Computed values

formula & symmetry & case & functional & remark & E_f [eV] \\
\hline
monoclinic Ge2Pd4Si2Zr3 & C2/m & neutral antisite palladium on the germanium sublattice (Pd_Ge), 33-atom cell, μi = μi(pure element) & r²SCAN & - & 1.19 \\
orthorhombic C7GeSi8 & Pmm2 & neutral missing carbon atom (v_C) (site 5 of 5), 64-atom cell, μi = μi(pure element) & PBEsol & - & 3.64 \\
triclinic AsIn4Sb3 & P-1 & neutral antisite antimony on the arsenic sublattice (Sb_As), 32-atom cell, μi = μi(pure element) & r²SCAN & - & 0.20 \\
hexagonal Br3Cl3Zr2 & P-62m & neutral missing zirconium atom (v_Zr), 24-atom cell, μi = μi(pure element) & rVV10 & - & 1.09 \\
WMo3Cu2Al10 & Cmmm & neutral Cu-on-Mo antisite (next to 12 Al), 32-atom cell, from the pure elements & HSE06 & doubtful: it includes the strain energy of another functional's geometry & 1.92 \\
trigonal S2SeTeW2 & P3m1 & neutral missing sulfur atom (v_S) (site 2 of 4), 36-atom cell, μi = μi(pure element) & LDA & doubtful: it includes the strain energy of another functional's geometry & 4.16 \\
La5As4Sb & Immm & neutral As vacancy (site 2 of 2), 50-atom cell, from the pure elements & HSE06 & doubtful: it includes the strain energy of another functional's geometry & 3.44 \\
BaRhPtIn2 & P4/nmm & neutral Ba vacancy, 30-atom cell, from the pure elements & LDA & doubtful: it includes the strain energy of another functional's geometry & 4.43 \\
HgRhF6 & R-3 & neutral Hg interstitial, 32-atom cell, from the pure elements & PBEsol & - & -0.32 \\
Sr3Zn11 & C2/m & neutral O interstitial, 28-atom cell, Sr-rich & vdW-DF2 & doubtful: it includes the strain energy of another functional's geometry & -3.45 \\
monoclinic BiK2S4Y & P2/m & neutral missing yttrium atom (v_Y), 32-atom cell, μi = μi(pure element) & r²SCAN & - & 10.28 \\
monoclinic GeN8Si4Sn & Pm & neutral missing silicon atom (v_Si) (site 1 of 4), 28-atom cell, μi = μi(pure element) & r²SCAN & doubtful: the cell, or its vacuum, may be too small for this result & 10.21 \\
Ba3Ti2S7 & I4/mmm & neutral Ba vacancy (12-fold site), 24-atom cell, from the pure elements & HSE06 & doubtful: it includes the strain energy of another functional's geometry & 7.84 \\
tetragonal GeSi3Sr2Zn4 & P-4m2 & neutral hydrogen interstitial (H_i), 30-atom cell, μi = μi(pure element) & PBEsol & - & 0.51 \\
monoclinic Cl5InLa4 & C2/m & neutral missing chlorine atom (v_Cl) (site 2 of 3), 30-atom cell, μi = μi(pure element) & PBEsol & - & 4.31 \\
orthorhombic AlGa4InP6 & Pmm2 & neutral missing gallium atom (v_Ga) (site 2 of 4), 24-atom cell, μi = μi(pure element) & LDA & doubtful: it includes the strain energy of another functional's geometry & 4.54 \\